DFT results

Formula & Symmetry & Method & Remark & ΔE$_f$ [eV atom⁻¹] \\
\hline
HgZnSe$_2$ & Pmc2$_1$ & DFT (PBEsol) & - & -0.42 \\
Ag$_2$ZnPbTe$_4$ & I-42m & hybrid DFT (HSE06) & - & -0.25 \\
Mg$_4$Cl$_3$FAt$_4$ & I-42m & DFT (LDA) & - & -1.45 \\
In$_3$BAsSb$_3$ & R3m & SG4 & - & 0.25 \\
half-Heusler ScPdBi & - & DFT (LDA) & - & -0.91 \\
Zr$_2$VN$_3$ & Immm & DFT (LDA) & doubtful: it includes the strain energy of another functional's geometry & -2.05 \\
V$_4$LiCuC$_2$ & P-6m2 & WC & - & -0.19 \\
LiSc2O3H & Immm & mBEEF & doubtful: it includes the strain energy of another functional's geometry & -2.63 \\
TaNi$_2$As$_2$ & P-3m1 & DFT (r2SCAN) & - & -0.33 \\
ZrHfCN & I-4m2 & mBEEF & - & -1.50 \\
SnGe & C2/m & DFT (r2SCAN) & doubtful: it relaxed to a cell whose proportions differ from the given one's by over 8% & 0.25 \\
NbAlN$_2$ & P3m1 & MS-PBEl & - & -0.80 \\
SrSnF6 & R-3 & DFT (r2SCAN) & - & -3.32 \\
Ca$_2$Zr$_2$PbGeO$_{10}$ & P1 & r²SCAN+rVV10 & doubtful: it includes the strain energy of another functional's geometry & -2.83 \\
Ti$_2$SiMoC$_4$ & P3m1 & DFT (r2SCAN) & - & -0.11 \\
Sc6Ag4AlIn & I4/mmm & DFT (r2SCAN) & - & -0.37 \\